Calculated properties

| Crystal | Space group | System | Theory | Remark | Surface energy σ [J/m^2] | measured |
|---|---|---|---|---|---|---|
| intermetallic Pd3AgCu2 | P-3m1, no. 164 | (10-10)-oriented surface, 9.4-Å-thick slab | PET-OMAD-S (machine-learned potential) | - | 1.7 | - |
| hafnium titanium molybdenum silicide Hf2TiMoSi2 | P2_1/m, no. 11 | (100)-oriented surface, 13.8-Å-thick slab | PET-MAD-S 1.6 (machine-learned potential) | - | 2.7 | - |
| zirconium tantalum tungsten carbide ZrTaW2C4 | P2_1/m, no. 11 | (100)-oriented surface, 11.9-Å-thick slab | SevenNet-0 (machine-learned potential) | - | 2.8 | - |
| intermetallic Mg7In2 | P-31m, no. 162 | (11-20)-oriented surface, 5.5-Å-thick slab | r²SCAN | doubtful: the cells may differ in a second way, such as a distortion that only some of them made, so their differences needn't come from the stated change | 0.6 | - |
| ceria (CeO2) | Fm-3m | (111) surface, 9.3 Å film | PBEsol+D3(BJ)+U | doubtful: it includes the strain energy of another functional's geometry | 1.3 | CeO2 (Fm-3m): mean surface energy = 0.86 J/m² (surface enthalpy, hydrated surface, averaged over facets, calorimetry on nanoparticles) |
| yttrium gallium fluoride YGaF6 | Fm-3m, no. 225 | (001)-oriented surface, 4.1-Å-thick slab | SevenNet-l3i5 (machine-learned potential) | - | 0.7 | - |
| rubidium tin trichloride (RbSnCl3) | P2_1/m, no. 11 | (100)-oriented surface, 5.5-Å-thick slab | r²SCAN | - | 0.1 | - |
| BaAuGe | P-6m2 | (11-20) surface, 8.9 Å film | HSE | doubtful: it includes the strain energy of another functional's geometry | 0.7 | - |
| intermetallic TiAuAl | I4mm, no. 107 | (110)-oriented surface, 10.4-Å-thick slab | HSE | doubtful: it includes the strain energy of another functional's geometry | 1.6 | - |
| cobalt osmium fluoride CoOsF6 | R-3, no. 148 | (11-20)-oriented surface, 5.2-Å-thick slab | CHGNet 0.3.0 (machine-learned potential) | - | 0.7 | - |
| Bi2Ti2O7 | C2/m | (110) surface, 5.6 Å film | GGA-PBEsol | - | 0.7 | - |
| Hg3Cs2Ge2S8 | P-1, no. 2 | (110)-oriented surface, 8.0-Å-thick slab | LDA | doubtful: it includes the strain energy of another functional's geometry | 0.3 | - |
| Mg2Pd2In3 | C2/m | (100) surface, 9.1 Å film | GGA-PBEsol | - | 1.0 | - |
| iron disilicide (FeSi2) | P4/mmm, no. 123 | (101)-oriented surface, 7.1-Å-thick slab | SG4 | doubtful: it includes the strain energy of another functional's geometry | 2.0 | - |
| intermetallic TiTaW | P3m1, no. 156 | (11-20)-oriented surface, 6.8-Å-thick slab | HSE12s | doubtful: it includes the strain energy of another functional's geometry | 2.8 | - |
| barium bismuth oxide BaBi2O6 | P-31m, no. 162 | (11-20)-oriented surface, 5.6-Å-thick slab | HSE | - | 0.8 | - |